Formula  Symmetry  Case  Functional  Remark  Result
cubic LiPd₂Sn  Fm3̄m, #225  iron on the palladium site (Fe_{Pd}), 1 of 16 replaced  DFT-PBEsol  -  density of states within about 0.4 eV of the Fermi level 0.430 states/eV per atom; spin polarisation near the Fermi level -6.28 %; net spin moment of the cell 1.807 μB; largest spin moment on one atom 2.000 μB
ScIn3Ga4N8  P1  -  DFT-PBE  -  electron effective mass 0.14 m_e
zinc-blende BN(1 1 0) slab  -  9.0 Å thick  WC  doubtful: it includes the strain energy of another functional's geometry  surface energy 3.15 J/m2
orthorhombic In₃As₂Sb(1 0 0) slab  Imm2, #44  6.7 Å thick  DFT-PBE  -  surface energy 0.43 J/m2